compound	space group	system	method	remark	anisotropic ¹⁰⁷Ag hyperfine constant b (A$_{∥}$ = a + 2b) [MHz]
wurtzite zinc(II) oxide	P6$_{3}$mc, No. 186	Na–Ag complex (NaZn–AgZn), charge 0, spin 1, about Cs symmetry, nucleus: Ag with 4 O at 2.06 to 2.13 Å, part of the defect and with the most spin	hybrid DFT (HSE06)	transition-metal guests' couplings missed their lab check; the orbital term is left out, and may be large	5.96